Calculated properties

Y2InS(10-10) surface (P63/mmc, hexagonal) by RPBE → ΔE_N (RPBE) -1.03 eV
Y2Cu5Al5 (Pmmm) by RPBE → ΔE_N (RPBE) -1.16 eV